First-principles data

Compound; Space group; Method; Result
monoclinic platinum vanadium telluride PtV2Te6; C2/m; r2SCAN+rVV10; "Bader partial charge averaged over Pt sites -0.43 e; Bader partial charge averaged over V sites 1.11 e; Bader partial charge averaged over Te sites -0.30 e"
CuSn(NH3)2(OH)6; P-1; r2SCAN+rVV10 shifted to the HSE06 gap; "absorption threshold for vertical transitions at α = 1 μm⁻¹ 4.38 eV; calculated absorption onset energy minus bandgap 0.04 eV; absorption threshold for vertical transitions at α = 10 μm⁻¹ 4.39 eV; coefficient of direct absorption for 589 nm light 0.00 per μm; η_max of an ideal 0.5 μm thick solar cell (direct transitions only) 0.0 %"
rhombohedral intermetallic Ca4ZnIn2; R-3m; r²SCAN; V/N 31.0 A^3/atom
monoclinic francium americium chloride FrAm2Cl8; C2/m; HSE06; calculated single-spin-channel band gap 5.72 eV